| Crystal | Symmetry | Case | Theory | Remark | Result |
|---|---|---|---|---|---|
| hafnium zirconate | Pc | N_{O}–La_{Hf} pair, polar orthorhombic phase, Hf and Zr in alternate (001) planes, charge +1, spin 1/2, on the O site with 2 Hf and 2 Zr at a mean 2.19 Å, about C1 symmetry, nucleus: O with 2 Hf at 2.03 to 2.21 Å and 1 Zr at 2.13 Å, 2.64 Å from the atom with the most spin | HSE | this charge is never the stable one | a_iso(¹⁷O) -6.03 MHz; axial component of the ¹⁷O hyperfine tensor, (A∥ − A_iso)/2 -4.54 MHz; ¹⁷O CQ 1.84 MHz; quadrupolar asymmetry parameter ηQ 0.33; local spin population from Voronoi analysis 0.026 electrons; s contribution to the site's PAW-sphere spin magnetisation 0.001 electrons |
| α-aluminium oxide | R3̄c | Y_{Al}–C_{Al} pair, charge +2, spin 1/2, about C1 symmetry, nucleus: O with 2 Al at 1.76 to 1.81 Å and 1 Y at 2.02 Å, 2.39 Å from the atom with the most spin | HSE | - | a_iso(¹⁷O) -14.8 MHz; axial component of the ¹⁷O hyperfine tensor, (A∥ − A_iso)/2 -11.7 MHz; ¹⁷O CQ -2.07 MHz; quadrupolar asymmetry parameter ηQ 0.65; local spin population from Voronoi analysis 0.067 electrons; s contribution to the site's PAW-sphere spin magnetisation 0.002 electrons |
| monoclinic zirconium oxide | - | Y_{Zr}–Nb_{Zr} pair, charge -1, spin 1/2, about C1 symmetry, nucleus: O with 1 Nb at 2.02 Å and 2 Zr at 2.09 to 2.14 Å, 2.02 Å from the atom with the most spin | HSE | - | a_iso(¹⁷O) 3.67 MHz; axial component of the ¹⁷O hyperfine tensor, (A∥ − A_iso)/2 -3.57 MHz; ¹⁷O CQ -1.58 MHz; quadrupolar asymmetry parameter ηQ 0.87; local spin population from Voronoi analysis 0.029 electrons; p-projected spin magnetization within the atom's PAW sphere 0.002 electrons |
| HfO2 | Pca21 | Ti on Hf's site next to Zr on Hf's site, charge -2, spin 1, about C1 symmetry, nucleus: O with 3 Hf at 2.11 to 2.17 Å and 1 Ti at 2.19 Å, 2.19 Å from the atom with the most spin | DD-PBE0 on HSE06 geometries | the electron may be partly the host's own | a_iso(¹⁷O) 2.09 MHz; axial component of the ¹⁷O hyperfine tensor, (A∥ − A_iso)/2 0.51 MHz; ¹⁷O CQ -1.38 MHz; local spin population from Voronoi analysis 0.032 electrons |